Within isotropic Eliashberg theory in r²SCAN, C54-TiSi2 (spin-orbit: if heavy) is found to have an isotropic Eliashberg Tc (r2SCAN, SOC-corrected where applicable) of 0.0 K. hexagonal LiMg3Ti2B12 [P6mm, #183] (spin-orbit: if heavy) was studied in isotropic Eliashberg theory in r²SCAN, where its isotropic Eliashberg Tc (r2SCAN, SOC-corrected where applicable) equals 6.5 K.